First-principles data

Task: estimate the r2SCAN+D3(BJ) result for In2Ga2Se3Te (Cm).
Answer: hole mass (harmonic mean over directions) 0.249 m_e

Task: estimate the r2SCAN+rVV10 result for Al4BAs5 (R3m, No. 160).
Answer: hole mass (harmonic mean over directions) 0.216 m_e

Q: What does DFT-PBEsol give for ordered Ga0.8Al0.2Sb (I-4, No. 82)?
A: The hole mass (harmonic mean over directions) is 0.050 m_e, the shear modulus (Hill average) is 30.92 GPa, the Young's modulus (Hill average) is 77.50 GPa, the elastic constant C11 is 87.59 GPa and the elastic constant C12 is 31.54 GPa.

Q: What does TASK give for FrBr2 (C2/m, No. 12) (remark: doubtful)?
A: The hole mass (harmonic mean over directions) is 1.177 m_e.

Task: estimate the HISS result for Ag2CdSnSe3S (Pm, No. 6).
Answer: hole mass (harmonic mean over directions) 0.318 m_e

Task: estimate the DFT-PBEsol result for ordered BeHg0.5Zn0.5S2 (R3m, No. 160).
Answer: hole mass (harmonic mean over directions) 0.603 m_e, shear modulus (Hill average) 36.00 GPa, Young's modulus (Hill average) 93.58 GPa, elastic constant C11 118.6 GPa and elastic constant C12 47.88 GPa

Q: What does DFT-r2SCAN give for Na2ZnSiTe4 (I-4)?
A: The hole mass (harmonic mean over directions) is 0.456 m_e.

Task: estimate the DFT-PBEsol result for MgSn2S2Se (I4/mmm, No. 139).
Answer: hole mass (harmonic mean over directions) 0.150 m_e and median energy of the optical transitions 2.322 eV

Q: What does EV93 give for ordered BeSn0.5Si0.5P2 (I-4, No. 82)?
A: The hole mass (harmonic mean over directions) is 0.292 m_e.

Q: What does r2SCAN+D4 give for Mg3Te2S (Cc) (remark: doubtful)?
A: The hole mass (harmonic mean over directions) is 0.742 m_e.

Task: estimate the DFT-r2SCAN result for TiSiC2 (Pmn2_1, No. 31) (remark: doubtful).
Answer: hole mass (harmonic mean over directions) 1.445 m_e

Task: estimate the DFT-PBEsol result for CsNaCdS2 (I-4m2, No. 119).
Answer: hole mass (harmonic mean over directions) 0.683 m_e, shear modulus (Hill average) 12.97 GPa, Young's modulus (Hill average) 33.00 GPa, elastic constant C11 54.99 GPa and elastic constant C12 13.45 GPa

Q: What does DFT-PBEsol give for Ba3PtO4 (I4/mmm, No. 139) (remark: doubtful)?
A: The hole mass (harmonic mean over directions) is 2.621 m_e.

Q: What does GLLB-SC give for ordered Hg0.25Zn0.75S0.25Se0.75 (Cm, No. 8)?
A: The hole mass (harmonic mean over directions) is 0.253 m_e.

Q: What does DFT (LDA) give for Mg3Cd2ZnO6 (Amm2, No. 38)?
A: The hole mass (harmonic mean over directions) is 2.169 m_e.

Q: What does DFT-r2SCAN give for ordered BaSrTiTe3.5Se0.5 (P1, No. 1)?
A: The hole mass (harmonic mean over directions) is 0.842 m_e and the highest zone-centre vibration of the computed cell is 337.0 cm⁻¹.

Task: estimate the DFT-r2SCAN result for RbAuSe2O8 (P-1, No. 2).
Answer: hole mass (harmonic mean over directions) 2.554 m_e and highest zone-centre vibration of the computed cell 969.7 cm⁻¹

Task: estimate the DFT-PBEsol result for ordered Sr0.75Ca0.25H2 (I4/mmm, No. 139) (remark: doubtful: the gap is so narrow that the bands may be inverted).
Answer: hole mass (harmonic mean over directions) 0.293 m_e

Q: What does DFT-r2SCAN give for SrWS4 (I4_1/a, No. 88)?
A: The hole mass (harmonic mean over directions) is 1.472 m_e.

Q: What does revTPSS give for BaAl2S4 (I422) (remark: doubtful)?
A: The hole mass (harmonic mean over directions) is 1.796 m_e.

Task: estimate the rVV10 result for BiTeS2 (C2, No. 5).
Answer: hole mass (harmonic mean over directions) 0.492 m_e

Q: What does DFT (LDA) give for ordered Ga0.875Al0.125S (P3m1, No. 156)?
A: The hole mass (harmonic mean over directions) is 0.489 m_e.

Q: What does DFT-PBEsol give for Fr2Rb2Cu3AgTe4 (Cm, No. 8)?
A: The hole mass (harmonic mean over directions) is 0.139 m_e, the shear modulus (Hill average) is 17.75 GPa, the Young's modulus (Hill average) is 44.71 GPa, the highest zone-centre vibration of the computed cell is 191.4 cm⁻¹, the energy of mixing from FrRbAg2Te2 and FrRbCu2Te2 in the P-3m1 structure is 9.330 meV/atom and the Poisson's ratio (Hill average) is 0.260.

Q: What does DFT-PBEsol give for ZnTa2N4 (Fd-3m, No. 227) (remark: doubtful: the gap is so narrow that the bands may be inverted)?
A: The hole mass (harmonic mean over directions) is 0.206 m_e.